Computed values

According to HSE06 hybrid DFT, CsScCdBr<sub>6</sub> (No. 149) has a calculated band-gap energy of 4.3 eV.
According to N12-SX, the (11-20) facet of CuInS<sub>2</sub> (No. 160) (3.9 Å slab) has a calculated band-gap energy of 2.5 eV. As measured, bulk CuInS2 (chalcopyrite, I-42d) has a band gap of 1.5 eV (298 K).
At the r2SCAN meta-GGA level, the (100) facet of GaI<sub>2</sub> (No. 5) (16.5 Å slab) shows a calculated band-gap energy of 2.8 eV.
According to r2SCAN+D3(BJ), ordered Mg<sub>0.4</sub>Cd<sub>0.6</sub>S<sub>0.4</sub>Te<sub>0.6</sub> (No. 119) has a calculated band-gap energy of 1.7 eV.
At the HSE06 hybrid DFT level, the (100) facet of trirutile-type NiTa<sub>2</sub>O<sub>6</sub> (9.5 Å slab) (remark: doubtful) shows a calculated band-gap energy of 4.2 eV.
At the HSE06 hybrid DFT level, the (100) facet of La<sub>2</sub>Ag<sub>2</sub>O<sub>5</sub> (No. 12) (12.3 Å slab) shows a calculated band-gap energy of 0.0 eV.
At the HISS level, the (110) facet of RhZnSn (No. 216) (6.4 Å slab) shows a calculated band-gap energy of 0.0 eV.
According to MVS, TiSnS<sub>2</sub>Se<sub>2</sub> (No. 44) has a calculated band-gap energy of 0.2 eV.